Calculated properties

| formula | symmetry | case | functional | remark | energy of formation [eV] |
|---|---|---|---|---|---|
| orthorhombic Pt2MoSi3 | Pmc21 | neutral platinum on the molybdenum site (PtMo), pure-element reservoirs, 24-atom supercell | PET-OMAD-S (machine-learned potential) | - | 0.96 |
| orthorhombic AlIn5Sb6 | Pmm2 | neutral oxygen interstitial (O_i), pure-element reservoirs, 24-atom supercell | PBE+D3 | doubtful: it includes the strain energy of another functional's geometry | -1.76 |
| trigonal SbTe2 | P-3m1 | neutral antimony on the tellurium site (SbTe), Te-rich case, periodic cell with 27 atoms | DFT (PBEsol) | doubtful | 0.33 |
| laitakarite (Bi4Se3) | - | neutral selenium on the bismuth site (SeBi) (next to 6 Se), Se-rich case, periodic cell with 28 atoms | r²SCAN+rVV10 | doubtful: it includes the strain energy of another functional's geometry | 1.17 |
| orthorhombic Sn2GeSiO8 | Cmmm | neutral oxygen vacancy defect (VO) (next to 1 Ge and 2 Sn), pure-element reservoirs, 24-atom supercell | DFT (PBEsol) | - | 3.94 |
| tetragonal SnSiO4 | P-421m | neutral tin on the silicon site (SnSi), pure-element reservoirs, 24-atom supercell | SevenNet-l3i5 (machine-learned potential) | - | 3.36 |
| BeCo2O3 | Imm2 | neutral O vacancy (next to 1 Be), 30-atom cell, from the pure elements | DFT (PBE) | - | 3.81 |
| cubic ZnLi6Cl8 | Fm-3m | neutral chlorine vacancy defect (VCl) (6-fold site), pure-element reservoirs, 30-atom supercell | PBEsol+D3 | doubtful: it includes the strain energy of another functional's geometry | 4.92 |